Computed values

Task: estimate the DFT (PBE) result for Pb2S3O6(SO4) (space group C2).
Answer: ΔHf -1.23 eV atom⁻¹

Q: What does r2SCAN+U give for MnOs2O6 (space group #146)?
A: The ΔHf is -1.34 eV atom⁻¹.